Calculated properties

Task: estimate the r²SCAN result for the (1 0 0) surface of indium antimony telluride [Immm, orthorhombic] (6.5 Å thick film).
Answer: mean density of states in a window of roughly ±0.2 eV centred on EF 0.543 states/eV per atom

Q: What does r2SCAN+SOC give for the (11-20) surface of Sc₂Au₄ZnGa [R-3m, rhombohedral] (11.5 Å thick film)?
A: The mean density of states in a window of roughly ±0.2 eV centred on EF is 0.485 states/eV per atom.